DFT results

DFT (r2SCAN) run on SrFe2OS2 (Pmmn), (021) surface, ending in S over FeO, S and Fe finished: electron work function = 3.9 eV
DFT (r2SCAN) run on AlC3Ta4 MAX phase (10-11) surface, terminated by TaAl over C finished: electron work function = 4.5 eV
DFT (r2SCAN) run on AsPdSe (210) surface (P2_13, #198), terminated by Se over half a layer of Pd and As finished: electron work function = 5.1 eV
r²SCAN+rVV10 run on AuBa2CuSb2 (0001) surface (P-6m2, #187), terminated by half a layer of Ba over CuSb finished: electron work function = 1.5 eV